| Crystal | Symmetry | System | Method | Remark | Result | measured |
|---|---|---|---|---|---|---|
| InN0.967P0.033 | P63mc | random alloy | HSE06 | - | calculated electronic band gap Eg with SOC included 0.61 eV; calculated band-gap bowing 2.67 eV | - |
| NiCr2S4(30-1) surface | C2/m, monoclinic | outermost layer 2 S, subsurface NiCr2, from the bulk band edges | r2SCAN | - | ionisation energy 5.73 eV | - |
| ZnSnAsP(001) surface | I2_12_12_1, orthorhombic | outermost layer half a plane of As, subsurface Sn, from the bulk band edges | HSE06 | - | ionisation energy 5.34 eV | - |
| Na2CuH3 | Cmce, orthorhombic | Cu_Na, 8f position, fractional coordinates 0, 0.05, 0.15, with the compound's decomposition products as reservoirs | r2SCAN with HSE06 band edges | - | E_f(q = +2, EF = E_VBM) 1.15 eV; E_f(q = +1, EF = E_VBM) 0.76 eV; E_f(q = 0, EF = E_VBM) 1.12 eV; E_f(q = -1, EF = E_VBM) 4.72 eV; E_f(q = -2, EF = E_VBM) 7.20 eV | - |
| perovskite iron(II) titanate(110) surface | - | outermost layer Fe, subsurface O and O | r2SCAN+U | - | mean tensile surface stress (τ11 + τ22)/2 -0.5 N/m | - |
| SrBiO2Br | Cmcm, orthorhombic | H_i, in the growth limit that most favours this defect | r2SCAN with HSE06 band edges | - | E_f(q = +1, EF = E_VBM) -0.95 eV; E_f(q = 0, EF = E_VBM) 2.31 eV; E_f(q = -1, EF = E_VBM) 5.27 eV | - |
| HfZrO4 (HZO) | Pc, monoclinic | (Si_Hf + Ga_Hf) complex, compositionally ordered alloy | HSE06 | some electrons of Ga_Hf–Si_Hf(-3) may be the host's own; some electrons of Ga_Hf(-3) may be the host's own; the host may rearrange around Ga_Hf(-3); some electrons of Si_Hf(-2) may be the host's own | E_bind (Fermi level at the conduction band minimum, isolated defects minus complex) -0.36 eV | - |
| La5Ge6(001) surface | Cmmm, orthorhombic | outermost layer La3Ge2, subsurface La2Ge4 | r2SCAN | - | vacuum work function 3.17 eV | - |
| AgAl(SO4)2(110) surface | C2/m, monoclinic | outermost layer half a plane of O, subsurface S, half a plane of O and 2 O, from the bulk band edges | HSE06 | - | E_vac − E_CBM 4.60 eV | - |
| GeTe0.933Se0.067 | R3m | random alloy | HSE06 | - | calculated electronic band gap Eg with SOC included 0.66 eV; calculated lowest direct bandgap 0.95 eV; calculated band-gap bowing -0.29 eV | - |
| CuSn2As3 | Cc | (11-1) surface, ending in half a plane of CuSn over 2 As | r2SCAN+rVV10 | - | vacuum work function 4.70 eV | - |
| ScAlCO | P6_3mc, hexagonal | Mg_Sc, in the growth limit that most favours this defect | r2SCAN with HSE06 band edges | - | defect formation energy at mid-gap 0.84 eV | - |
| hP6-tungsten diboride(0001) surface | - | outermost layer W, subsurface B | r2SCAN | - | vacuum work function 5.06 eV | - |
| LiMn2O4 (lithium manganese oxide) | C2/m, monoclinic | (110) slab, outermost layer Mn, subsurface Li, from the bulk band edges | HSE06 | - | E_vac − E_CBM 1.22 eV | - |
| α-quartz silica | - | (Cu_i + Hf_Si) complex | HSE06 | the host may rearrange around Hf_Si–Cu_i(-1) | ε(+1/-1) − Ev 5.51 eV; Ec − ε(+1/-1) 2.27 eV | - |
| Ga4TiO8 | C2/m, monoclinic | O_i, in the growth limit that most favours this defect | r2SCAN with HSE06 band edges | - | E_f(q = -2, EF = E_VBM) 7.68 eV | - |
| Mo3Te2Se2S2(0001) surface | P3m1, trigonal | outermost layer Se, subsurface Mo, Se and S and, on the other side, outermost layer Te, subsurface Mo, Te and S | r2SCAN+rVV10 | - | avg. surface energy γs 0.13 J/m^2; cleavage energy Ecl 16.8 meV/Å²; mean direction-averaged surface stress (tensile positive) 0.0 N/m | - |
| BaSb2Se4 | P2_1/c, monoclinic | excess electron self-trapped as a small polaron | r2SCAN+rVV10 | the carrier may be free | polaron stabilization energy 0.09 eV; depth of the level below the bottom of the conduction band 0.52 eV; lattice distortion energy 0.43 eV | - |
| Mn2Ni4GaAl(001) surface | P4/mmm, tetragonal | outermost layer 2 Ni, subsurface MnAl and, on the other side, outermost layer MnGa, subsurface 2 Ni | r2SCAN | - | avg. surface energy γs 2.11 J/m^2; mean direction-averaged surface stress (tensile positive) 2.7 N/m | - |
| L11 PtAg(10-11) surface | R-3m, rhombohedral | outermost layer Ag, subsurface Pt | r2SCAN | - | vacuum work function 4.42 eV | - |
| anatase titanium dioxide | - | (H_i + Mg_Ti) complex | HSE06 | the host may rearrange around Mg_Ti–H_i(+2); the host may rearrange around Mg_Ti–H_i(+1) | ε(+2/+1) − Ev 0.74 eV; Ec − ε(+2/+1) 2.90 eV | - |
| Cs6K3AlSb4 | P63/mmc | (0001) surface, ending in half a plane of Cs over Sb, from the bulk band edges | HSE06 | - | E_vac − E_CBM 1.07 eV | - |
| fcc iron | Fm-3m, cubic | V_Fe (q = 0), iron-rich environment | r2SCAN | - | defect formation energy 1.67 eV | Fe (γ (fcc), Fm-3m): vacancy formation energy 1.54 eV (positron Doppler broadening) |
| Mg3Sn(10-10) surface | P6_3/mmc, hexagonal | outermost layer 2 Mg, subsurface MgSn | r2SCAN | - | surface energy γ 0.63 J/m^2 | - |